{"formula": "SrB₂S₄", "sg": "P2₁/c", "case": "Si_B, Wyckoff 4e, fractional coordinates (0.47, 0.58, 0.57), defect formation energy minimized over allowed chemical potentials", "xc": "r²SCAN with HSE06 band edges", "E_form at the VBM (q = +1) [eV]": -0.77, "E_form at the VBM (q = 0) [eV]": 2.10, "E_form at the VBM (q = -1) [eV]": 4.22}